Crystal, Space group, System, Functional, Remark, Substitution energy E_sub [eV]
tetragonal HfPd9Sn2, P4/mmm, "Bi dopant on a Sn site, 1 in 4", HSE06, -, 1.15
W3MoS5Te3, P3m1, "Sb substituting for Te (site 1 of 3), 1 in 9", rVV10, -, 0.66
Ti6Al2N, Fm-3m, "V substituting for Ti, 1 in 24", PBEsol, -, 0.30
rhombohedral ZnSb2Te, R3m, "I dopant on a Te site, 1 in 7", r2SCAN+D4, -, 0.13
LaNi2O4, C2/c, "Y substituting for La, 1 in 4", r²SCAN, -, -0.51
berndtite (SnS2), P-3m1, "As dopant on a S site, 1 in 18", SevenNet-0+D3(BJ) (machine-learned potential), -, 1.11
tetragonal ordered RbMg0.5Cd0.5F3, P4/mmm, "Al dopant on a Cd site, 1 in 4", r²SCAN, -, -2.14
trigonal Ti6MnP2, P31m, "vanadium dopant on a Ti site (12-fold site), 1 in 18", r2SCAN+rVV10+SOC, doubtful: it includes the strain energy of another functional's geometry, -0.01
stibioclaudetite (SbAsO3), P21/c, "Zn dopant on a Sb site, 1 in 8", MACE-MPA-0+D3(BJ) (machine-learned potential), -, 1.30
Heusler HfNi2Al, -, "Ti dopant on a Hf site, 1 in 8", HSE06, -, 0.05
hexagonal SrPtGa, P-6m2, "Hg dopant on a Ga site, 1 in 8", PBEsol, doubtful, 0.48
tetragonal In3P2As, P-4m2, "Fe dopant on an In site (site 2 of 3), 1 in 24", HSE06, doubtful: it includes the strain energy of another functional's geometry, 1.09
tetragonal MgRh2Pt, P4/mmm, "Ca dopant on a Mg site, 1 in 8", MACE-MPA-0 (machine-learned potential), -, 0.56
cubic TaRhCu4, F-43m, "Ir dopant on a Rh site, 1 in 4", r2SCAN+rVV10, -, -0.09
monoclinic ordered BeZnS1.6Te0.4, Cm, "Cu dopant on a Zn site (site 3 of 5), 1 in 10", r²SCAN, -, 1.00
C14 TiZn2, -, "Ga dopant on a Zn site (12-fold site), 1 in 24", PBEsol, -, -0.40